First-principles data

* Mg2Pd3Pt in Cmmm, No. 65: r²SCAN Fermi-level DOS projected onto Pd 4d orbitals (per eV per Pd atom) 0.31, Fermi-level DOS projected onto Pt 5d orbitals (per eV per Pt atom) 0.56
* GdInBr6 in C2, No. 5: r²SCAN+rVV10 average electron effective mass 1.10 m0
* V6AlP in Pm-3, No. 200: r²SCAN (remark: metallic, and in good metals electrons carry most of the heat) Pugh's ratio B/G 2.22, speed of sound (longitudinal) 7.27 km s⁻¹, transverse sound velocity 3.86 km s⁻¹, average sound velocity 4.31 km s⁻¹, θD 547 K, minimum phonon thermal conductivity 1.5 W/m-K
* cadmium oxide in P63/m, No. 176: r²SCAN pressure derivative of the band gap 0.2 meV/GPa, calculated volumetric deformation potential of the energy gap -0.02 eV, calculated derivative of the smallest direct gap with respect to ln V -0.02 eV, bulk modulus 81.2 GPa [experimental value: CdO (Fm-3m): bulk modulus 140 GPa]
* La3MgCo8 in R3m, No. 160: r²SCAN ρλ product along the least favorable axis 55.6 ×10⁻¹⁶ Ω m², transport spin polarisation 15 %
* CaAcPS in R3m: r²SCAN+rVV10 shifted to the HSE06 gap real part of the refractive index at 589 nm with the electric field perpendicular to c 3.23, index of refraction for c-polarized light (589 nm) 3.34
* MgNi6Sn in P-6m2, No. 187: r²SCAN Ni 3d PDOS per atom integrated over occupied states 8.9, Ni 3d-band center vs. EF (occupied states) -1.81 eV, Sn 5s PDOS per atom integrated over occupied states 1.4, Sn 5s-band center vs. EF (occupied states) -8.69 eV, Sn 5p PDOS per atom integrated over occupied states 3.2, Sn 5p-band center vs. EF (occupied states) -4.49 eV
* KCrP4O12 in C2/m, No. 12: r²SCAN+U E_f -2.47 eV/atom